[PET-OMat-S (machine-learned potential)] Lu3O (P6_3/mcm, no. 193), +1.6% biaxial strain in the (10-10) plane, other dimensions held: total energy per atom referenced to zero strain = 5.340 meV per atom, average in-plane normal stress (+ tensile, − compressive) = 2.369 GPa
[DFT (r2SCAN)] ZnPbS2 (P3m1, no. 156): mass density = 5.334 g cm⁻³, average nearest-neighbor distance = 2.461 Å, unit-cell parameter a = 3.898 Å, c-axis lattice parameter = 7.964 Å, avg. NN distance at the Zn site (4 neighbors) = 2.366 Å
[vdW-DF-cx] ordered Nb0.5Ta0.5 (Cmmm, no. 65): density of states within about 0.2 eV of the Fermi energy = 1.444 states/eV per atom, avg. Fermi velocity vF = 5.278 10⁵ m/s
[DFT (r2SCAN)] PdAu2Ta (Pmmn, no. 59), on the lattice of TaPt2Pd: theoretical energy gap = 0.00 eV